DFT results

rhombohedral HfZrCN(0001) surface in R3m, No. 160, top layer half a layer of N, then Hf by r2SCAN -> E_vac − E_F 5.03 eV
FeCo2B in Pnma, (010) surface, ending in Co over Co by r2SCAN -> E_vac − E_F 4.52 eV
Fe5Ga2B2 in Cmce, (001) surface, ending in 2 Fe over B by r2SCAN -> E_vac − E_F 4.43 eV
CaCu5-type SrPt5(10-10) surface, top layer SrPt, then Pt by r2SCAN -> E_vac − E_F 3.31 eV
cubic ScRu3C(110) surface in Pm-3m, No. 221, top layer 2 Ru, then ScRuC by r2SCAN -> E_vac − E_F 4.38 eV
orthorhombic Ba2SrPt(011) surface in Pnna, No. 52, top layer Sr, then Ba by r2SCAN -> E_vac − E_F 2.45 eV
eta-MgZn2 in P63/mmc, (10-10) surface, ending in Mg2Zn over 2 Zn by r2SCAN -> E_vac − E_F 3.99 eV
tetragonal Sr2Cr3As2O2(116) surface in I4/mmm, No. 139, top layer 0.5 Cr (out of Cr3As2), then half a layer of Sr2O2 and Cr3As2 by r2SCAN -> E_vac − E_F 3.53 eV
hexagonal ScNiSn(11-20) surface in P-62m, No. 189, top layer 2 Sc, then Sn by r2SCAN -> E_vac − E_F 3.73 eV
tetragonal CuMn2O4(101) surface in I4_1/amd, No. 141, top layer Cu, then 3 O by r2SCAN -> E_vac − E_F 5.62 eV
monoclinic Nb6O(110) surface in C2/m, No. 12, top layer Nb, then O by r2SCAN -> E_vac − E_F 3.60 eV
Ni2TaGa in Fm-3m, (100) surface, ending in half a plane of Ni over TaGa by r2SCAN -> E_vac − E_F 4.58 eV
tetragonal CaIrSi3(100) surface in I4mm, No. 107, top layer CaIrSi3, then CaIrSi3 by r2SCAN -> E_vac − E_F 4.09 eV
tetragonal Ca2MgIr4Ge3(101) surface in P-4m2, No. 115, top layer 2 Ca, then IrGe by r2SCAN -> E_vac − E_F 2.43 eV
tetragonal Cr3PtN(101) surface in P-4m2, No. 115, top layer half a layer of Cr, then CrPtN by r2SCAN -> E_vac − E_F 3.64 eV
orthorhombic BaAu2GeTe4(011) surface in I222, No. 23, top layer Te, then Au by r2SCAN+rVV10 -> E_vac − E_F 4.92 eV
FeRh4Si2 in R-3m, (10-11) surface, ending in Rh over Si, Rh and Fe by r2SCAN -> E_vac − E_F 4.40 eV
hexagonal Nb9PdAs7(11-20) surface in P-6, No. 174, top layer Nb, then 3 As, Nb, 2 Nb and Nb2As3 by r2SCAN -> E_vac − E_F 4.20 eV
tetragonal Mn3Pt(101) surface in I4/mmm, No. 139, top layer half a layer of Mn, then Mn and Pt by r2SCAN -> E_vac − E_F 3.61 eV
YZrAs in I4/mmm, (101) surface, ending in half a plane of Y over Zr by r2SCAN -> E_vac − E_F 3.21 eV
hexagonal Y2Ru3Ir(0001) surface in P6_3/mmc, No. 194, top layer Ir, then Y by r2SCAN -> E_vac − E_F 3.13 eV
Pt4B3 in C2/c, (100) surface, ending in B over Pt by r2SCAN -> E_vac − E_F 5.35 eV
orthorhombic HfZrAs2Te2(011) surface in Imm2, No. 44, top layer Te, then As and Zr by r2SCAN -> E_vac − E_F 5.06 eV
orthorhombic LaPtGa2Al(112) surface in Imm2, No. 44, top layer Pt, then LaGaAl by r2SCAN -> E_vac − E_F 3.90 eV